Ir in an interstitial position in 4H-silicon carbide (4H polytype, charge 0, spin 1/2, about C1 symmetry, nucleus: C with 4 Si at 1.88 to 1.90 Å, 3.01 Å from the atom with the most spin) was studied in DFT-HSE06, where its carbon-13 contact hyperfine coupling equals 22.5 MHz, its axial component b of the carbon-13 hyperfine tensor (A∥ = a + 2b) equals 2.61 MHz, its spin density integrated over the atom's Voronoi cell equals 0.027 electrons, its atomic s spin population ρs (PAW sphere) equals 0.003 electrons and its Np↑ − Np↓ in the atom's PAW sphere equals 0.013 electrons.

Within DFT-PBEsol, the band of the Ta-O stretch of OH bonded to Ta (mixed with the bend of OH bonded to Ta; the higher in wavenumber of 2 such; one mode per cell) at the reacting site before the step Ta-O-H* + HfCl4 → Ta-O-HfCl3* + HCl (earlier: TaCl5 binds at O-H and loses Cl as HCl, then H2O replaces the grafted group's Cl with OH, releasing HCl (four times)) on hydroxylated (101) face of α-cristobalite SiO2 with 4.9 OH nm⁻² present as single silanols (cell area 1.6 nm²) is found to have an average length of the stretching bonds of 1.880 angstrom.

Within harmonic transition-state theory on r2SCAN+rVV10//rev-vdW-DF2, the reaction Rh(CH2CHCH2)3* + H* → Rh(CH2CHCH2)2* + CH3CHCH2* on Rh(111) (remark: the same calculation in rev-vdW-DF2 missed its lab check on barriers; the barrier may be far too high, as the path may not begin at the reactant's lowest pose; only an estimate, as no saddle converged; the slab's lower magnetic state isn't used) is found to have a log10 of the forward rate constant in site⁻¹ s⁻¹ at 200 °C and unit coverages of 2.1, a log10 of the forward rate constant in site⁻¹ s⁻¹ at 300 °C and unit coverages of 4.1, a log10 of the forward rate constant in site⁻¹ s⁻¹ at 400 °C and unit coverages of 5.5 and a common logarithm of the rate constant of the back reaction in s⁻¹ per site, at 300 °C and unit coverages of -10.4.

Within PBEsol ΔSCF on r2SCAN+rVV10 geometries, a surface Si atom (bonded to Cl and 2 Si, and to O of the adsorbate; 1.9 Å below the adsorbate-free surface's top heavy atom) beside reacted HCHO (inserted into a surface Si-Si bond) on Cl-terminated Si(100)-(2×1) (one Cl per dimer atom) (adsorbed at an areal density of 0.85/nm²) (remark: other products may be lower) is found to have a Si 2p3/2 binding energy (referenced to the vacuum level of the adsorbate-free surface, calibrated to one measured line) of 106.35 eV and a Si 2p3/2 chemical shift referenced to the substrate's own Si 2p3/2 line of 1.35 eV.

Within DFT-r2SCAN, Ti diffusion along the coincidence interface of Ru(0001) with Ti-terminated TiN(111) (domain-matched at 16:13 surface unit cells, 13.9° twist, TiN carrying strains of 0.3% and 0.3%) (remark: this method missed its lab check; an idealized interface) is found to have a total activation energy for diffusion along [2-1-10] of 4.12 eV, a total activation energy for diffusion along [01-10] of 4.12 eV, a minimum activation energy over directions, referenced to bulk diffusion of -0.94 eV and a lowest grain-boundary diffusion activation energy relative to bulk, including the segregation energy of -1.14 eV.

Within DFT-r2SCAN, a Hf atom (bonded to 7 O at 2.02 to 2.55 Å and 1 Cl at 2.63 Å; bonded to the added Cl; 3.1 Å into the amorphous HfO2 from the electrode's outer plane) at Cl on O's site (1.9 Å into the amorphous HfO2 from the electrode's outer plane) in a stack of HfO2 (amorphous) contacted on both sides by Ti3AlC(001) (remark: one small model of the interface; the stack's own moments are left out) is found to have a ground-state atoms-in-molecules (AIM) charge on Hf of 2.67 e and an electron gain on the core-hole atom in bands within about 1 eV of the Fermi level of 0.54.

Ag incorporated on the Al sublattice in α-alumina (charge -1, spin 1/2, about C1 symmetry, nucleus: Al with 6 O at 1.82 to 2.01 Å, 2.83 Å from the atom with the most spin) was studied in r2SCAN on HSE06 geometries, where its ²⁷Al quadrupolar coupling constant equals 1.89 MHz and its spin density integrated over the atom's Voronoi cell equals -0.002 electrons.

Within DFT-r2SCAN, the F-43m InP host with titanium incorporated at 3.12% of the indium lattice positions (6.1×10²⁰ cm⁻³) (dopants neutral and periodically arranged, cell fixed at undoped r2SCAN+rVV10, Wyckoff site symmetry -42m, no SOC) (remark: not checked against measurements; another form is close in energy, and other methods may prefer it) is found to have a VBM energy of the doped crystal relative to the pristine VBM, after alignment at the host cores of -0.091 eV, a spectral weight retained by the valence band edge of 91 %, a Ti character of the VBM of 3.1 %, a spin splitting at the top of the valence band (E_minority − E_majority) of 0.012 eV, a ΔE_CBM (doped minus undoped, host cores aligned) of 0.065 eV and a spectral weight retained by the conduction band edge of 97 %.

Within rev-vdW-DF2, the band of the O-Si stretch of SiH bonded to Hf and two O (one mode per cell) at the reacting site after the step O-H* + SiH3(NSi2H6) → O-SiH3* + disilazane on hydroxylated monoclinic HfO2(-111) with terminal and bridging OH densities of 2.3 and 2.3 nm⁻² respectively (cell area 1.3 nm²) (remark: such values missed their lab check in r2SCAN+rVV10; the product may have lower forms) is found to have a wave number (harmonic) of 692 cm-1.

a rutile cell of 16 TiO2 formula units in which 1 La and 1 Sb occupy Ti sites (minimum-energy configuration among those examined, symmetry P1, at zero applied stress) was studied in r2SCAN+rVV10 (remark: not checked against measurements; the rutile cell is partly reconstructed; the rutile cell can't hold a distortion that may lower it), where its average Ti–ligand bond length equals 1.950 angstrom, its smallest nearest-neighbor distance around Ti equals 1.818 angstrom, its Ti effective coordination number equals 5.7, its greatest distance of any Ti atom from its ideal site equals 0.19 angstrom, its average Sb–ligand bond length equals 1.995 angstrom and its smallest nearest-neighbor distance around Sb equals 1.984 angstrom.

Within optB88-vdW//rev-vdW-DF2, Si2Cl6 on CoSi(100) with mixed Co/Si termination and an iPr-amd precoverage of 1.3 per nm² (1.56 nm² cell, iPr-amd: N,N'-diisopropylacetamidinate) (remark: the same calculation in rev-vdW-DF2 missed its lab check on clean surfaces) is found to have an adsorbate binding energy (negative = attractive) of -1.56 eV.

polar orthorhombic (Pca21) Hf0.5Zr0.5O2 with Mg on 3.12% of the cation sites and Ta on 6.25% of the cation sites (stress-free, one quasi-random Zr15Hf14Ta2MgO64 cell, single domain, axis 1 the long one and 3 along the polarization as counted from fluorite) was studied in DFT-HSE06 (remark: not checked against measurements), where its e33 equals -1.39 C/m2, its e31 equals -2.16 C/m2, its e32 equals -1.63 C/m2, its e15 equals -0.35 C/m2 and its e24 equals 0.60 C/m2.

A vacancy of Si in ZrSiO4 [I41/amd] (net spin 1 μB at charge -1 and 0 μB at charge -2, in a metastable form at charge -2) was studied in DD-r2SCAN (remark: one charge is never the lowest (negative U)), where its ΔQ (-1/-2) equals 6.25 amu^½ Å and its largest atomic displacement between the -1 and -2 charge states equals 0.75 angstrom.

Within DD-r2SCAN, Na incorporated on the In sublattice in bixbyite indium oxide [Ia-3, cubic] (6-fold O-coordinated In site, mean distance 2.18 Å, total magnetic moment 1 μB for q = -1 and 0 μB for q = -2) (remark: one charge is never the lowest (negative U); such values missed their lab check) is found to have a Franck–Condon relaxation energy in charge state -1 after a vertical transition from charge state -2 of 1.00 eV, a Huang-Rhys parameter for charge state -1, from the relaxed geometry of charge state -2 of 33, a 1D effective phonon energy ħΩ, charge -1, -1/-2 CCD of 26 meV, a Franck–Condon relaxation energy in charge state -2 after a vertical transition from charge state -1 of 1.29 eV, a Huang-Rhys parameter for charge state -2, from the relaxed geometry of charge state -1 of 37 and a 1D effective phonon energy ħΩ, charge -2, -1/-2 CCD of 32 meV.

Within DFT-HSE06, a lattice vacancy paired with H in an interstitial position in diamond-cubic germanium (at the measured lattice, charge -2, spin 1/2, about Cs symmetry, nucleus: Ge with 4 Ge at 2.46 to 2.52 Å, 4.47 Å from the atom with the most spin, mean of 2 alike) (remark: probably depends on the cell's size; sensitive to the k-mesh) is found to have a spin density integrated over the atom's Voronoi cell of 0.013 electrons, an atomic s spin population ρs (PAW sphere) of 0.002 electrons and a Np↑ − Np↓ in the atom's PAW sphere of 0.007 electrons.

N on O's site near the interface of amorphous SiO2 on amorphous InGaZnO4 (1.1 Å into the amorphous InGaZnO4 from interface 2) was studied in DFT-HSE06 (remark: one site in one model; the defect moves or rebonds away from this site; includes a wider rearrangement of the stack; an unsure charge correction; this method missed its lab check), where its defect level (+5/+4) above EV of a-InGaZnO4 equals 1.37 eV.

F at a vacancy of Ru near Ru on Al's site in Ru2Al3 [I4/mmm, tetragonal] (replacing one 2a Al atom) was studied in r2SCAN + defect scattering theory (remark: not checked against measurements), where its direction-averaged residual resistivity per atomic percent in the dilute limit equals 81.8 μΩ cm per at.%, its Δρ0,a/c in the dilute limit equals 58.7 μΩ cm per at.% and its out-of-plane (c-axis) residual resistivity per at.%, dilute limit equals 128 μΩ cm per at.%.

Ge diffusing by the vacancy mechanism in Ni2Al3 [P-3m1, trigonal] (starting from an Ge_Ni–V_Ni pair, whose minimum-energy arrangement puts Ge on the Al sublattice) was studied in RPBE on r2SCAN geometries (remark: not checked against measurements; the host rearranges differently round the pair and the lone vacancy), where its binding energy of the solute–vacancy pair (positive values mean binding) equals 0.28 eV.

TiSi2 (titanium disilicide) [P6222, hexagonal] (C40 structure, (0001)[01-10] shear, all other stress components relaxed) was studied in DFT-r2SCAN, where its true (Cauchy) shear stress when sheared by 21% equals 14.1 GPa, its true (Cauchy) shear stress when sheared by 23.5% equals 15.0 GPa, its true (Cauchy) shear stress when sheared by 24.5% equals 15.0 GPa, its true (Cauchy) shear stress when sheared by 25.4% equals 14.6 GPa, its true (Cauchy) shear stress when sheared by 26.2% equals 14.0 GPa and its true (Cauchy) shear stress when sheared by 28% equals 13.9 GPa.

SiF4/GaN(0001) with NH2 and NH3 on the top-layer Ga atoms in a 3:1 ratio (molecular adsorbate, areal density 0.95 nm⁻²) was studied in r2SCAN+rVV10 (remark: not checked against measurements; the slab has an unscreened polarization field), where its electronic adsorption energy ΔE_ads, exothermic negative equals -0.35 eV.

Within PBEsol on r2SCAN+rVV10 geometries, a free-standing (100) film of 6 cation layers cut from α-PbO2-type (Pbcn) TiO2 (indexed on a 4.5 × 5.5 × 4.9 Å cell, with 1 HF taken up on each face per 27 Å² cell) (remark: not checked against measurements; these methods wrongly put other TiO2 phases below rutile) is found to have an E_rel (refs. bulk P42/mnm rutile and free HF, 0 K) of 40.8 meV per cation and a ΔE_bulk of the parent crystal vs. rutile (P42/mnm) of -23.0 meV per cation.

Ca in an interstitial position in cuprite cuprous oxide (lowest-energy structure on the migration pathway) was studied in DD-r2SCAN (remark: a rival form or path lies close; not checked against measurements), where its defect relaxation volume in charge state +2 at EF = E_VBM equals 10.7 Å^3 and its relaxation volume of the defect with charge +2, electron chemical potential at the CBM equals 17.3 Å^3.

Within HSE06 on r2SCAN geometries, an additional W atom in organosilicate glass (SiCOH) with a 25% fraction of CH2 bridging groups (charge q = +1, average of all cells) (remark: not checked against measurements; the glass is a bond-switching model; a lower path may be missing; charge or spin leaves the guest in some cells; an electronic state is unsure; a saddle is unconfirmed) is found to have an energy barrier to migrate 10 Å from the most stable site of 4.17 eV.

Within RPBE//r2SCAN+rVV10, the removal of one surface atom as Ta(g) on initially bare cubic TaN(100), after adsorbing 20.8 H per nm² (0.77 nm² cell) (remark: not checked against measurements; a rebuilt layer, which a real surface needn't reach; an upper bound; its electronic state is in doubt; r2SCAN+rVV10's magnetism here may be an artefact; the slab may be too thin; the starting surface has a lower form) is found to have a removal energy at the easiest site found, with any ligands taken from the surface of 9.82 eV.

Within ωB97X-D3(BJ), the reactant-side complex (gas-phase oxidative addition, RhCl3 + H2S → RhH(SH)Cl3) (spin singlet) (remark: a ground state's spin is unsure) is found to have a molar entropy at 298 K and 1 bar referenced to the isolated reactants of -146.2 J/(mol K).

A Zn atom (bonded to 4 O; 2.35 Å from the defect) at interstitial H (charge -1; as H on metal; nearest metals In at 1.8 Å, In at 2.1 Å, Zn at 2.2 Å, Zn at 2.4 Å and Zn at 3.2 Å) in a-InGaZnO (In:Ga:Zn = 1:1:4) was studied in DFT-r2SCAN (remark: not checked against measurements; a learned potential made the glass; usually not the lowest form at this charge; without the cell's charged background, about 0.2 eV higher per unit of positive charge; with the core hole its sign may differ), where its initial-state chemical shift of the Zn 1s binding energy from its mean in the defect-free film equals -0.26 eV and its initial-state Zn 1s core-level shift (CLS) from the same atom's binding energy in the pristine structure equals -0.17 eV.

The etch step (*Ge)(*Si)GeH2 + H(g) → (*Si)GeH3 + *Ge• (H• breaking the Ge-Ge back bond; once the site has reacted with 1 H2) on Si0.5Ge0.5(100)-(2×1), with one H on each dimer atom (at a site with one Ge that starts bonded to H at 1.53, H at 1.54, Si at 2.39 and Ge at 2.43 Å, whose 2.43 Å bond breaks, 1.22 nm² cell) was studied in r2SCAN+rVV10 (remark: its k-points omit Γ, so the gap may be too wide; one random arrangement of the alloy), where its position of the slab's highest filled level prior to reaction, with the vacuum level set to zero equals -5.07 eV and its E_LUMO − E_vac of the slab before reaction equals -3.31 eV.

a free-standing (101) slab of tetragonal (P42/nmc) ZrO2 with 6 cation layers (indexing cell 3.6 × 3.6 × 5.2 Å, 1×2 surface supercell, bare faces, 2 Y-for-Zr and 1 O vacancy per 91 Å² cell, dopants in the surface cation layer) was studied in r2SCAN+rVV10 (remark: not checked against measurements), where its mean doping-induced bond-vector change in cation layer 1 from the dopant-side face equals 0.40 angstrom, its mean doping-induced bond-vector change in cation layer 2 from the dopant-side face equals 0.21 angstrom, its mean doping-induced bond-vector change in cation layer 3 from the dopant-side face equals 0.08 angstrom, its mean doping-induced bond-vector change in cation layer 4 from the dopant-side face equals 0.03 angstrom, its mean doping-induced bond-vector change in cation layer 5 from the dopant-side face equals 0.02 angstrom and its mean doping-induced bond-vector change in cation layer 6 from the dopant-side face equals 0.03 angstrom.

Ir on Al's site in GaAl7N8 [Cm] (an ordered alloy, on the 4b site with 4 N neighbours at a mean 1.89 Å, with the pure elements as reservoirs) was studied in r2SCAN with HSE06 band edges (remark: not checked against measurements), where its E_form (EF at midgap) equals 7.79 eV and its stable charge state q at midgap EF equals 0.00 e.

the aqueous cleavage of the Zn-Se bond of Zn(OH)(H2O)2-SeH (a cluster model of ZnSe) by OH⁻ (3 further explicit waters, etchant at 1 mol/L, hydrolysis) was studied in LC-ωPBE-D3(BJ)/SMD//B3LYP-D4 (remark: this method missed its lab check; the metal has fewer neighbors than in many solids, so may react far more easily than its film; the metal may hold too few waters; ωB97M-V's barriers on metals are below measured ones), where its Gibbs free energy barrier at 25 °C (largest rise from the reactants or any preceding minimum) equals 45.5 kJ/mol and its common logarithm of the transition-state theory (TST) rate per bond per second in 1 molar etchant at 25 °C equals 4.8.

Hf incorporated on the Ga sublattice paired with a Ga monovacancy in monoclinic gallium oxide (on Ga bonded to 4 O at 1.84 Å on average and Ga bonded to 4 O at 1.84 Å on average, magnetization 2 μB per cell at charge 0 and 1 μB per cell at charge -1) was studied in DFT-r2SCAN (remark: it has rearranged away from the named sites; one charge is never the lowest (negative U); the host also self-traps holes; such energies were too low in their lab check), where its vertical optical ionization energy, hole to the valence band, initial charge state 0 equals 1.86 eV.

Al-site Si at the 30° As-core Shockley partial in AlAs (aluminum arsenide) [F-43m, cubic] (Burgers vector 1/6⟨112⟩, line along ⟨110⟩, glide plane (111), core structure: glide set, with its core atoms paired along the line, one defect per 16.1 Å of line) was studied in HSE06 on r2SCAN geometries (remark: not checked against measurements; includes the potential of a charged line, which depends on the cell), where its +1/-1 charge-state transition energy at the dislocation core, referenced to the bulk valence band edge equals 1.04 eV.